Simulation summary

crystal & space group & case & method & result \\
\hline
Cu$_{14}$BaO$_{8}$ & Pban, orthorhombic & - & r2SCAN+U & lattice thermal conductivity along a at 300 K by the Boltzmann equation in r2SCAN+U 1.41 W/(m K); lattice thermal conductivity along b at 300 K by the Boltzmann equation in r2SCAN+U 1.28 W/(m K); lattice thermal conductivity along c at 300 K by the Boltzmann equation in r2SCAN+U 0.65 W/(m K); lattice thermal conductivity in its best direction at 300 K by the Boltzmann equation in r2SCAN+U 1.41 W/(m K); free path beyond which half of the heat is carried at 300 K by the Boltzmann equation in r2SCAN+U 4.5 nm; mean lattice thermal conductivity with one isotope of each element at 300 K by the Boltzmann equation in r2SCAN+U 1.13 W/(m K) \\
ScNb3O6 & P63/mcm & - & r2SCANh & electronic permittivity 8.97; lowest optical vibration at Γ 86 cm⁻¹; highest vibration at Γ, with the longitudinal shift 740 cm⁻¹ \\
Ni$_{9}$O$_{13}$ & C2/m, monoclinic & - & r2SCAN+U & volume 10.1 Å³/atom \\
aluminium antimonate & P$\bar{4}$2$_{1}$m, tetragonal & - & G₀W₀@r2SCAN & calculated band gap by G0W0 to which the spectrum is moved 2.62 eV; calculated band gap by G0W0 2.62 eV \\
Pb$_{2}$RbCs$_{3}$Ge$_{2}$ & C2, monoclinic & - & r2SCAN & net magnetic moment 0.00 μB/atom \\
1T-zirconium(IV) selenide & P$\bar{3}$m1, trigonal & - & PBEsol, with HSE06's band energies & weighted electron mobility, the mobility times the density-of-states mass to the power 3/2 91 cm²/(V s); electron mobility along c, where the crystal is tetragonal, trigonal or hexagonal 28 cm²/(V s) \\
garnet-type V$_{3}$Sc$_{2}$Na$_{3}$O$_{12}$ & - & - & r2SCAN & net magnetic moment 0.00 μB/atom \\
Sb$_{4}$Te & P2$_{1}$/m, monoclinic & - & rev-vdW-DF2 & volume 31.2 Å³/atom \\
Be$_{2}$SeS & Pna2$_{1}$, orthorhombic & - & DD-RSH-CAM with spin-orbit coupling & calculated excess of the least direct gap over the band gap by DD-RSH-CAM 0.24 eV \\
Rh$_{2}$Co$_{4}$O$_{9}$ & P$\bar{3}$c1, trigonal & temperature: 300 & HSE06 & lattice thermal conductivity along c at 300 K by the Boltzmann equation in HSE06 60.65 W/(m K) \\
(100) NbTi$_{2}$Al$_{2}$LiO$_{10}$ surface & Amm2, orthorhombic & - & r2SCAN & surface energy 1.05 J/m2 \\
AlFeGe & I4mm, tetragonal & - & r2SCAN & shear modulus 84 GPa; Young's modulus 209 GPa \\
Ga$_{4}$TeSe$_{3}$ & P3m1, trigonal & carriers: holes & PBEsol, with HSE06's band energies & acoustic phonons' share of the holes' resistance, to the nearest 5% 15 %; holes' density-of-states mass on HSE06's bands 0.62 mₑ \\
Bi$_{5}$NiSrLi$_{3}$ & P2$_{1}$/m, monoclinic & - & r2SCAN & width of the hyperbolic range of photon energy 0.76 eV; chroma C* 10; lightness L* 84; redness a* -2; yellowness b* 10; least plasma energy over polarisations 1.33 eV \\
beryllium chromate & I$\bar{4}$, tetragonal & - & r2SCAN+U & electronic permittivity 3.12; lowest optical vibration at Γ 111 cm⁻¹; highest vibration at Γ, with the longitudinal shift 1067 cm⁻¹ \\
LiGaS2 & Pna21 & - & r2SCAN with the gap of HSE06, with independent particles & film's extinction coefficient k at 193 nm 1.16; film's refractive index n at 193 nm 2.82 \\
BiAc$_{2}$O$_{2}$ & Cmce, orthorhombic & - & r2SCAN & net magnetic moment 0.00 μB/atom \\
Al$_{4}$GaSb$_{5}$ & Imm2, orthorhombic & - & r2SCAN+rVV10 & bulk modulus 57 GPa \\
germanium disulphide & I$\bar{4}$2d, tetragonal & carriers: electrons & PBEsol, with the gap widened to HSE06's & electronic permittivity with the gap widened to HSE06's 5.1; static permittivity with the gap widened to HSE06's 8.2 \\
beryllium orthosilicate & Pmn2$_{1}$, orthorhombic & temperature: 300 & Boltzmann equation in PET-MAD, on a structure that the potential relaxed and DFT didn't & mean lattice thermal conductivity at 300 K by the Boltzmann equation in a learned potential 75.91 W/(m K); lattice thermal conductivity in its best direction at 300 K by the Boltzmann equation in a learned potential 91.93 W/(m K); lattice thermal conductivity in its worst direction at 300 K by the Boltzmann equation in a learned potential 59.55 W/(m K); ratio of the best direction's lattice thermal conductivity to the worst's at 300 K by the Boltzmann equation in a learned potential 1.54; mean lattice thermal conductivity with one isotope of each element at 300 K by the Boltzmann equation in a learned potential 76.75 W/(m K); mean width of the phonons, as a share of their frequency, at 300 K by the Boltzmann equation in a learned potential 0.40 % \\
Ag$_{9}$Ti$_{4}$C$_{3}$ & R$\bar{3}$m, rhombohedral & - & r2SCAN & resistivity at 300 K of a square wire 8 nm wide in r2SCAN 16.2 μΩ cm \\
Li3In2AlTe6 & I-42d & gap: G0W0, wavelength: 248, period: 100, width: 30, height: 150 & Meep, on r2SCAN with the gap of G₀W₀@r2SCAN & wire-grid extinction ratio at 248 nm 34.8 dB; wire-grid transmittance at 248 nm 43 % \\
copper aluminium disulphide & P$\bar{4}$2c, tetragonal & - & a model fitted to full electron-phonon transport (PBEsol, on bands fitted to HSE06's) & best power factor with electrons, as a mean over directions, by a model fitted to full matrix elements 8.5 μW/(cm K²) \\
Ti$_{2}$GeSi$_{3}$ & C222$_{1}$, orthorhombic & - & r2SCAN & volume 14.4 Å³/atom \\